crystal, space group, system, theory, remark, result
Ba4Au2S4BrCl, P2/m, -, LDA, doubtful: it includes the strain energy of another functional's geometry, formation enthalpy -1.76 eV per atom
Pd5Au2Te, I4/mmm, "(1 0 0) face, 4.1 Å film", r²SCAN, -, average nearest-neighbor distance 2.702 Å; film thickness measured between the outermost atomic centers 2.077 Å; minimum nearest-neighbour distance 2.617 Å
Zn3Ga2Ge3N8, P-4, -, WC, doubtful: it includes the strain energy of another functional's geometry, formation enthalpy -0.33 eV per atom
Fe6AlGe, P-6m2, "neutral vacancy on the Fe sublattice (site 2 of 2), 24-atom cell, from the pure elements", r²SCAN, -, formation energy E_f 1.29 eV